{"formula": "TaTi3C2Ge2", "sg": "Pmm2", "case": "+1.6% uniaxial strain along [001]", "xc": "r2SCAN meta-GGA", "strain energy per atom [meV/atom]": 2.699, "uniaxial stress (+ tensile, − compressive) [GPa]": 3.940}
{"formula": "Ta3TiRh4Cu16", "sg": "P-43m", "case": "at 6 GPa", "xc": "BEEF-vdW", "DOS within ~0.4 eV of EF [states/eV per atom]": 0.457}
{"formula": "HfNb3Si2Ge2", "sg": "Pm", "xc": "r2SCAN meta-GGA", "DOS within ~0.2 eV of EF [states/eV per atom]": 0.524}
{"formula": "TlBiCl6", "sg": "R-3m", "xc": "HSEsol", "calculated minimum direct energy gap [eV]": 1.855}